Computed values

Within HSE06, a complex of the O interstitial and a Ti-on-Si substitution in 4H-SiC (space group P6₃mc) (4H polytype, charge +1, spin 1/2, on the quasi-cubic site of Si, about Cs symmetry, nucleus: Si with 4 C at 1.84 to 1.88 Å, 1.84 Å from the atom with the most spin, mean of 2 alike) is found to have a net spin on the atom (in its Voronoi cell) of 0.003 electrons, a net s spin on the atom (in its PAW sphere) of -0.003 electrons, a net p spin on the atom (in its PAW sphere) of -0.008 electrons and a net d spin on the atom (in its PAW sphere) of 0.009 electrons.

The reaction Cl* → Cl(g) (desorption of a radical) at a surface Ga atom on otherwise adsorbate-free GaP(001) in the 2×4 mixed-dimer structure (one P neighbor left uncapped, A_cell = 2.36 nm²) was studied in rev-vdW-DF2//r2SCAN+rVV10 (remark: not checked against measurements), where its desorption energy equals 2.73 eV.

Within r2SCAN+rVV10, the reaction Hf-O + HBr → Hf-Br + H-O of one molecule with one Hf-O bond in non-crystalline Hf₂Si₂O₅N₂ (at one 2.02 Å bond picked for a low transition state, with the attacked Hf bonded to 3 O and 2 N, and the leaving O to 1 Si and 1 Hf at an angle of 104° to the bond, with the molecule beside it, before it reacts) (remark: a learned potential made the glass) is found to have a Bader charge of the attacked Hf of 2.53 e, a Bader charge of the leaving O of -1.50 e, a Bader charge of the molecule's Br of -0.18 e and a Bader charge of the transferred H of 0.22 e.

Within r2SCAN, an In atom (bonded to 6 O; 2.29 Å from the defect) at an O vacancy (charge +2; the missing O was bonded to 1 In and 2 Ga; nearest metals Ga at 1.7 Å, Ga at 2.2 Å, In at 2.3 Å, Zn at 3.1 Å and In at 3.3 Å) in In-Ga-Zn oxide (amorphous, 2:1:1 metal atomic ratio) (remark: not checked against measurements; a learned potential made the glass; includes a lasting rearrangement of the glass; without the cell's charged background, about 0.2 eV higher per unit of positive charge; with the core hole its sign may differ) is found to have an initial-state In 1s binding-energy shift (relative to its element's mean in the defect-free film) of 0.74 eV and an initial-state In 1s binding-energy shift (relative to the same atom without the defect) of 0.53 eV.

Within RPBE, O diffusion along the Σ9 (114)[1-10] symmetric tilt grain boundary in bcc W (remark: the same calculation in r2SCAN missed its lab check) is found to have a migration barrier of the interstitial O (along [1-10]) of 0.87 eV and a migration barrier of the interstitial O (along [22-1]) of 2.88 eV.

The reaction O-Ti(OiPr)3* + H2O → O-Ti(OH)(OiPr)2* + iPrOH (co-reactant's ligand exchange; following O-H* + Ti(OiPr)4 → O-Ti(OiPr)3* + iPrOH; the grafted Ti is bonded to one O and one OH of the surface) on hydroxylated anatase TiO₂(001) (4.7 terminal OH nm⁻²) (1.28 nm² surface cell) was studied in HSE06-D3(BJ)//r2SCAN+rVV10 (remark: r2SCAN+rVV10 missed its lab check on barriers; a higher saddle may lie on the way; a lower path may exist; other bonds change too; the saddle covers only a later part of the step; the saddle covers only part of the step), where its reverse barrier (from the adsorbed products) equals 0.06 eV.

A Nb-on-Zr substitution in baddeleyite (ZrO₂) (N↑ − N↓ equivalent to 0 μB at q = +1 and 1 μB at q = 0) was studied in HISS + one-dimensional multiphonon theory with HSE06 coupling (remark: such values missed their lab check badly, and real capture can be far faster), where its direct multiphonon capture cross-section at 300 K (electron capture at charge +1) equals 3.8e-15 cm².

Within HSE06 on r2SCAN geometries, a Zn atom (bonded to 4 O; 3.12 Å from the defect) at an O vacancy with two H 4.3 Å away (charge 0; as two H on metals; the missing O was bonded to 4 In; the metals nearest to the vacant site are In at 2.2 Å, In at 2.7 Å, In at 2.7 Å, In at 2.9 Å and Zn at 3.0 Å) in amorphous In-Zn mixed oxide with a molar In-to-Zn ratio of 1:2 (remark: such values missed their lab check; a learned potential made the glass; includes a lasting rearrangement of the glass) is found to have a quadrupole coupling C_Q of ⁶⁷Zn of 40.6 MHz.